Simulation summary

Crystal, Space group, Functional, Result
Sc2SeS2, Immm, r2SCAN meta-GGA, compliances at 0 K (S11) 8.32 1/TPa; compliances at 0 K (S22) 6.79 1/TPa; compliances at 0 K (S33) 14.3 1/TPa; compliances at 0 K (S12) -1.07 1/TPa; compliances at 0 K (S13) -2.58 1/TPa; compliances at 0 K (S23) -2.34 1/TPa
2H-NbSe2, "P6_3/mmc, hexagonal", r2SCAN+rVV10, compliances at 0 K (S11 + S12) 5.16 1/TPa; compliances at 0 K (S13) -1.38 1/TPa; compliances at 0 K (S33) 26.0 1/TPa
corundum-type In2O3, R-3c, r2SCAN meta-GGA, compliances at 0 K (S11 + S12) 3.07 1/TPa; compliances at 0 K (S13) -1.59 1/TPa; compliances at 0 K (S33) 6.12 1/TPa
CaN2, I4/mmm, r2SCAN meta-GGA, compliances at 0 K (S11 + S12) 5.70 1/TPa; compliances at 0 K (S13) -0.48 1/TPa; compliances at 0 K (S33) 3.26 1/TPa
Mn3C, Pnma, r2SCAN meta-GGA, compliances at 0 K (S11) 3.76 1/TPa; compliances at 0 K (S22) 5.22 1/TPa; compliances at 0 K (S33) 4.55 1/TPa; compliances at 0 K (S12) -0.35 1/TPa; compliances at 0 K (S13) -0.80 1/TPa; compliances at 0 K (S23) -0.97 1/TPa
tetragonal CrB, I41/amd, r2SCAN meta-GGA, compliances at 0 K (S11 + S12) 1.80 1/TPa; compliances at 0 K (S13) -0.33 1/TPa; compliances at 0 K (S33) 1.76 1/TPa
LaSi3N5, P212121, r2SCAN meta-GGA, compliances at 0 K (S11) 3.60 1/TPa; compliances at 0 K (S22) 3.68 1/TPa; compliances at 0 K (S33) 5.90 1/TPa; compliances at 0 K (S12) -0.70 1/TPa; compliances at 0 K (S13) -1.44 1/TPa; compliances at 0 K (S23) -1.54 1/TPa
V2P, Pnma, r2SCAN meta-GGA, compliances at 0 K (S11) 4.41 1/TPa; compliances at 0 K (S22) 4.78 1/TPa; compliances at 0 K (S33) 3.22 1/TPa; compliances at 0 K (S12) -2.04 1/TPa; compliances at 0 K (S13) -0.88 1/TPa; compliances at 0 K (S23) -0.94 1/TPa
α-TeO2, P41212, r2SCAN meta-GGA, compliances at 0 K (S11 + S12) 11.4 1/TPa; compliances at 0 K (S13) -2.24 1/TPa; compliances at 0 K (S33) 12.3 1/TPa
corundum-type Mg4Ta2O9, -, r2SCAN meta-GGA, compliances at 0 K (S11 + S12) 2.78 1/TPa; compliances at 0 K (S13) -0.80 1/TPa; compliances at 0 K (S33) 3.96 1/TPa
orthorhombic Ti5B6, "Cmmm, orthorhombic", r2SCAN meta-GGA, compliances at 0 K (S11) 1.83 1/TPa; compliances at 0 K (S22) 2.20 1/TPa; compliances at 0 K (S33) 2.58 1/TPa; compliances at 0 K (S12) -0.12 1/TPa; compliances at 0 K (S13) -0.35 1/TPa; compliances at 0 K (S23) -0.54 1/TPa
tetragonal CuAlTe2, "I-42d, tetragonal", r2SCAN+rVV10, compliances at 0 K (S11 + S12) 13.8 1/TPa; compliances at 0 K (S13) -8.00 1/TPa; compliances at 0 K (S33) 21.6 1/TPa
YAB (YAl3(BO3)4), -, r2SCAN meta-GGA, compliances at 0 K (S11 + S12) 1.83 1/TPa; compliances at 0 K (S13) -0.64 1/TPa; compliances at 0 K (S33) 4.18 1/TPa
Ca2Bi, I4/mmm, r2SCAN+rVV10, compliances at 0 K (S11 + S12) 13.6 1/TPa; compliances at 0 K (S13) -2.53 1/TPa; compliances at 0 K (S33) 12.0 1/TPa
tetragonal Cu2ScO4, "I4_1/a, tetragonal", r2SCAN meta-GGA, compliances at 0 K (S11 + S12) 3.00 1/TPa; compliances at 0 K (S13) -0.97 1/TPa; compliances at 0 K (S33) 3.45 1/TPa
6H-ZnS, -, r2SCAN meta-GGA, compliances at 0 K (S11 + S12) 6.26 1/TPa; compliances at 0 K (S13) -1.89 1/TPa; compliances at 0 K (S33) 8.01 1/TPa
1T-ZrSe2, -, r2SCAN+rVV10, compliances at 0 K (S11 + S12) 7.28 1/TPa; compliances at 0 K (S13) -1.72 1/TPa; compliances at 0 K (S33) 28.1 1/TPa
alpha-CuGaO2, -, r2SCAN meta-GGA, compliances at 0 K (S11 + S12) 3.30 1/TPa; compliances at 0 K (S13) -0.67 1/TPa; compliances at 0 K (S33) 2.27 1/TPa
orthorhombic BiTaO4, "Pnna, orthorhombic", r2SCAN meta-GGA, compliances at 0 K (S11) 5.95 1/TPa; compliances at 0 K (S22) 6.17 1/TPa; compliances at 0 K (S33) 8.31 1/TPa; compliances at 0 K (S12) -0.51 1/TPa; compliances at 0 K (S13) -2.61 1/TPa; compliances at 0 K (S23) -2.26 1/TPa
trigonal ordered MoSe1.5S0.5, "P3m1, trigonal", r2SCAN+rVV10, compliances at 0 K (S11 + S12) 4.20 1/TPa; compliances at 0 K (S13) -0.96 1/TPa; compliances at 0 K (S33) 21.7 1/TPa
tetragonal EuIrSi3, "I4mm, tetragonal", r2SCAN meta-GGA, compliances at 0 K (S11 + S12) 5.01 1/TPa; compliances at 0 K (S13) -1.84 1/TPa; compliances at 0 K (S33) 5.75 1/TPa
SrAl2O4, P63, r2SCAN meta-GGA, compliances at 0 K (S11 + S12) 4.82 1/TPa; compliances at 0 K (S13) -1.62 1/TPa; compliances at 0 K (S33) 8.65 1/TPa
CuAu-ordered GaAlN2, P-4m2, r2SCAN meta-GGA, compliances at 0 K (S11 + S12) 3.53 1/TPa; compliances at 0 K (S13) -1.88 1/TPa; compliances at 0 K (S33) 5.48 1/TPa
FeB-type LaSi, Pnma, r2SCAN meta-GGA, compliances at 0 K (S11) 11.0 1/TPa; compliances at 0 K (S22) 10.1 1/TPa; compliances at 0 K (S33) 9.47 1/TPa; compliances at 0 K (S12) -3.72 1/TPa; compliances at 0 K (S13) -3.19 1/TPa; compliances at 0 K (S23) -1.17 1/TPa